monoclinic ZrSiN2O (No. 9); GGA-PBE; average volume per atom: 15.7 Å³ per atom
orthorhombic Co2NiSi6 (No. 71), (001)-oriented surface, film 11.2 angstroms in thickness; GGA-PBE (remark: doubtful: it includes the strain energy of another functional's geometry); surface energy σ: 1.60 J/m²
rock-salt InP (Fm-3m), (001) surface, 8.2 Å film; GGA-PBEsol; average nearest-neighbor distance ⟨d_NN⟩: 2.692 angstrom; film thickness measured between the outermost atomic centers: 5.574 angstrom; shortest nearest-neighbor distance: 2.652 angstrom
trigonal Al3PAs2 (No. 156), (11-20)-oriented surface, film 8.0 angstroms in thickness; PBE+D3; computed minimum direct energy gap: 1.418 eV
rock-salt TiN (Fm-3m), (001) surface, 6.4 Å film; PW91; mean density of states in a window of roughly ±0.2 eV centred on E_F: 0.403 states/eV per atom
orthorhombic SiGe (No. 38), (010)-oriented surface, slab thickness 5.9 Å, H-passivated; GGA-PBE; computed bandgap: 1.39 eV [measured: Si0.5Ge0.5 (alloy, amorphous): optical gap = 1.45 eV (film, hydrogenated a-Si,Ge:H, about 50 at.% Ge, glow discharge, Tauc plot)]
CsCl-type CoFe; GGA-PBE; mean density of states in a window of roughly ±0.2 eV centred on E_F: 0.746 states/eV per atom; average band velocity magnitude at E_F: 3.768 10⁵ m/s; spin polarization near the Fermi level: -59.21 %; maximum atom-resolved spin moment: 2.734 Bohr magnetons [measured: ordered moment = 3 μB (B2, for Fe, ordered alloy, approximate value, polarised neutron diffraction)]
rhombohedral Cd5S3Se2 (No. 166), (11-20)-oriented surface, film 4.0 angstroms in thickness; r²SCAN+D4; computed minimum direct energy gap: 1.391 eV